First-principles data

crystal, system, functional, remark, result
(NH2 + H)/Si(100)-(2×1) with one pair on every dimer and all pairs oriented alike along the row, "band of the wag of NH2 bonded to Si (mixed with the Si-N stretch of NH2 bonded to Si; 4 modes per cell), cell covering 1.2 square nanometres", r2SCAN+rVV10, "not checked against measurements; this method's intensities are noisy on Si and Ge, and weak ones by twofold or more", IR intensity per cell from the dynamic dipole normal to the surface 210 km/mol
"SiO2 (amorphous, surface OH: 4.1 nm⁻²)", "band of the antisymmetric C-H stretch of CH3 bonded to N (4 modes per cell) at the reacting site after the step O-H* + O-Hf(NEtMe)3* → (O)2Hf(NEtMe)2* + HNEtMe (earlier: Hf(NEtMe)4 binds at O-H and loses NEtMe as HNEtMe), cell covering 1.5 square nanometres", PBEsol, "not checked against measurements; one small patch, and a learned potential made the glass; the product may have lower forms; rough, from few k-points", IR intensity per cell summed over both in-plane directions 72 km/mol